{"formula": "Si: silicon with 1 C and 1 P added, and 3 Si removed, in charge state +1, structure 913f0f", "xc": "PBEsol", "E_rel (start = 0) [eV]": 0.47}